{"compound": "TbCoSi", "space_group": "P4/nmm", "method": "r²SCAN", "formation energy [eV per atom]": -0.72}